Computed values

Within optB86b-vdW on r2SCAN geometries, vacancy-mediated Mn diffusion in Nb1 Si2 in No. 180 (substitutional on the Nb site, paired with a Nb vacancy, chemical potentials limited by the elemental phases or spontaneous vacancy formation, competing compounds neglected) (remark: the same calculation in r2SCAN missed its lab check; an upper bound; a lower path may be missing; diffusion in real samples may be far faster) is found to have a Nb-rich activation energy for diffusion via equilibrium vacancies of 8.08 eV and a Si-rich activation energy for diffusion via equilibrium vacancies of 6.48 eV. Within optB86b-vdW on r2SCAN geometries, vacancy-mediated Sn diffusion in C1 W1 in No. 187 (substitutional on the C site, paired with a C vacancy, chemical potentials limited by the elemental phases or spontaneous vacancy formation, competing compounds neglected) (remark: the same calculation in r2SCAN missed its lab check; an upper bound; diffusion in real samples may be far faster) is found to have a W-rich activation energy for diffusion via equilibrium vacancies of 5.47 eV and a C-rich activation energy for diffusion via equilibrium vacancies of 5.96 eV. Vacancy-mediated Rh diffusion in N1 V1 in No. 187 (substitutional on the N site, paired with a N vacancy, chemical potentials limited by the elemental phases or spontaneous vacancy formation, competing compounds neglected) was studied in PBEsol on r2SCAN geometries (remark: the same calculation in r2SCAN missed its lab check; may not be converged with the cell's size; an upper bound; diffusion in real samples may be far faster), where its V-rich activation energy for diffusion via equilibrium vacancies equals 3.54 eV and its N-rich activation energy for diffusion via equilibrium vacancies equals 6.30 eV. Be migration by the vacancy mechanism in TiAlN2 in I41/amd (an ordered alloy, on N's site, paired with a vacancy of N) was studied in PBEsol on r2SCAN geometries (remark: the same calculation in r2SCAN missed its lab check; diffusion in real samples may be far faster), where its E_a for diffusion, equilibrium c_v, vs. N2 equals 5.40 eV. Within optB86b-vdW on r2SCAN geometries, Ca migration by the vacancy mechanism in NiSi in Pnma (on Si's site, paired with a vacancy of Si, axes b < a < c, rich limits set by the pure elements or spontaneous vacancies, ignoring other compounds) (remark: the same calculation in r2SCAN missed its lab check; an upper bound; diffusion in real samples may be far faster) is found to have a Ni-rich activation energy for diffusion via equilibrium vacancies of 1.57 eV and a Si-rich activation energy for diffusion via equilibrium vacancies of 2.55 eV. Within RPBE on r2SCAN geometries, vacancy-mediated Ge diffusion in Al3 Ni2 in No. 164 (substitutional on the Al site, paired with an Al vacancy, chemical potentials limited by the elemental phases or spontaneous vacancy formation, competing compounds neglected) (remark: the same calculation in r2SCAN missed its lab check; an upper bound; diffusion in real samples may be far faster) is found to have a Ni-rich activation energy for diffusion via equilibrium vacancies of 2.40 eV and an Al-rich activation energy for diffusion via equilibrium vacancies of 3.39 eV. Vacancy-mediated Os diffusion in C1 Hf1 in No. 225 (substitutional on the C site, paired with a C vacancy, chemical potentials limited by the elemental phases or spontaneous vacancy formation, competing compounds neglected) was studied in RPBE on r2SCAN geometries (remark: the same calculation in r2SCAN missed its lab check; diffusion in real samples may be far faster), where its Hf-rich activation energy for diffusion via equilibrium vacancies equals 1.91 eV and its C-rich activation energy for diffusion via equilibrium vacancies equals 3.03 eV. Vacancy-mediated K diffusion in Zr in No. 194 (replacing zirconium, with a zirconium-site vacancy as its partner) was studied in optB86b-vdW on r2SCAN geometries (remark: the same calculation in r2SCAN missed its lab check on differences between solutes), where its intrinsic diffusion activation energy (equilibrium vacancies) equals 2.52 eV and its E_a for diffusion at constant c_v equals 0.35 eV. Vacancy-mediated Pd diffusion in Ni2 Si1 in No. 62 (Ni-substitutional, in a pair with V_Ni, axes chosen so that c > a > b, rich limits at Δμ_i = 0 or zero vacancy formation energy, whichever is reached first, without other compounds) was studied in PBEsol on r2SCAN geometries (remark: the same calculation in r2SCAN missed its lab check; diffusion in real samples may be far faster), where its Ni-rich activation energy for diffusion via equilibrium vacancies equals 2.51 eV and its Si-rich activation energy for diffusion via equilibrium vacancies equals 1.58 eV. Vacancy-mediated Ti diffusion in Al1 Sc1 in No. 221 (substitutional on the Al site, paired with an Al vacancy, chemical potentials limited by the elemental phases or spontaneous vacancy formation, competing compounds neglected) was studied in r2SCAN meta-GGA (remark: this method missed its lab check; the whole cell distorts, so it may depend on the cell's size; an upper bound; diffusion in real samples may be far faster), where its Sc-rich activation energy for diffusion via equilibrium vacancies equals 3.47 eV and its Al-rich activation energy for diffusion via equilibrium vacancies equals 4.45 eV. Vacancy-mediated Pd diffusion in Si2 W1 in No. 139 (substitutional on the Si site, paired with a Si vacancy, chemical potentials limited by the elemental phases or spontaneous vacancy formation, competing compounds neglected) was studied in PBEsol on r2SCAN geometries (remark: the same calculation in r2SCAN missed its lab check; may not be converged with the cell's size; diffusion in real samples may be far faster), where its W-rich activation energy for diffusion via equilibrium vacancies equals 2.42 eV and its Si-rich activation energy for diffusion via equilibrium vacancies equals 3.09 eV. Within RPBE on r2SCAN geometries, vacancy-mediated Y diffusion in N1 Ta1 in No. 187 (substitutional on the Ta site, paired with a Ta vacancy, chemical potentials limited by the elemental phases or spontaneous vacancy formation, competing compounds neglected) (remark: the same calculation in r2SCAN missed its lab check; diffusion in real samples may be far faster) is found to have a Ta-rich activation energy for diffusion via equilibrium vacancies of 5.86 eV and a N-rich activation energy for diffusion via equilibrium vacancies of 3.98 eV. Within PBEsol on r2SCAN geometries, vacancy-mediated Nb diffusion in Rh1 Si1 in No. 62 (Rh-substitutional, in a pair with V_Rh, axes chosen so that c > a > b, rich limits at Δμ_i = 0 or zero vacancy formation energy, whichever is reached first, without other compounds) (remark: the same calculation in r2SCAN missed its lab check; may not be converged with the cell's size; an upper bound; diffusion in real samples may be far faster) is found to have a Rh-rich activation energy for diffusion via equilibrium vacancies of 5.30 eV and a Si-rich activation energy for diffusion via equilibrium vacancies of 3.53 eV. Vacancy-mediated Os diffusion in N3 Nb4 in No. 139 (substitutional on the Nb site, paired with a Nb vacancy, chemical potentials limited by the elemental phases or spontaneous vacancy formation, competing compounds neglected) was studied in RPBE on r2SCAN geometries (remark: the same calculation in r2SCAN missed its lab check; diffusion in real samples may be far faster), where its Nb-rich activation energy for diffusion via equilibrium vacancies equals 4.27 eV and its N-rich activation energy for diffusion via equilibrium vacancies equals 2.90 eV. Within PBEsol on r2SCAN geometries, Bi migration by the vacancy mechanism in Ni3Si in Pm-3m (starting from Bi on Ni's site and a vacancy of Ni, whose lowest pair has Bi moved to Si's site, rich limits set by the pure elements or spontaneous vacancies, ignoring other compounds) (remark: the same calculation in r2SCAN missed its lab check; an upper bound; diffusion in real samples may be far faster) is found to have a Ni-rich activation energy for diffusion via equilibrium vacancies of 2.29 eV and a Si-rich activation energy for diffusion via equilibrium vacancies of 1.58 eV. Vacancy-mediated Y diffusion in C2 Si1 Ti3 in No. 194 (replacing silicon, with a silicon-site vacancy as its partner) was studied in optB86b-vdW on r2SCAN geometries (remark: the same calculation in r2SCAN missed its lab check; diffusion in real samples may be far faster), where its Q with thermal equilibrium vacancies (relative to bulk Si) equals 3.32 eV. Within r2SCAN meta-GGA, vacancy-mediated In diffusion in Hf1 N1 in No. 225 (substitutional on the Hf site, paired with a Hf vacancy, chemical potentials limited by the elemental phases or spontaneous vacancy formation, competing compounds neglected) (remark: this method missed its lab check; diffusion in real samples may be far faster) is found to have a Hf-rich activation energy for diffusion via equilibrium vacancies of 5.40 eV and a N-rich activation energy for diffusion via equilibrium vacancies of 4.52 eV. Vacancy-mediated Cr diffusion in C1 W2 in No. 162 (substitutional on the W site, paired with a W vacancy, chemical potentials limited by the elemental phases or spontaneous vacancy formation, competing compounds neglected) was studied in RPBE on r2SCAN geometries (remark: the same calculation in r2SCAN missed its lab check; diffusion in real samples may be far faster), where its W-rich activation energy for diffusion via equilibrium vacancies equals 3.75 eV and its C-rich activation energy for diffusion via equilibrium vacancies equals 3.70 eV. Within r2SCAN meta-GGA, Na migration by the vacancy mechanism in Os in P63/mmc (on Os's site, paired with a vacancy of Os) (remark: this method missed its lab check on differences between solutes) is found to have an intrinsic diffusion activation energy (equilibrium vacancies) of 5.83 eV and an E_a for diffusion at constant c_v of 2.55 eV. Vacancy-mediated Bi diffusion in Al3 Ru2 in No. 139 (solute Bi substituted for Ru plus an Ru vacancy as the starting pair, whose minimum-energy configuration has Bi on the Al site, rich conditions bounded by the pure elements or by vacancies forming spontaneously, ignoring competing phases) was studied in optB86b-vdW on r2SCAN geometries (remark: the same calculation in r2SCAN missed its lab check; an upper bound; diffusion in real samples may be far faster), where its Ru-rich activation energy for diffusion via equilibrium vacancies equals 5.09 eV and its Al-rich activation energy for diffusion via equilibrium vacancies equals 3.42 eV.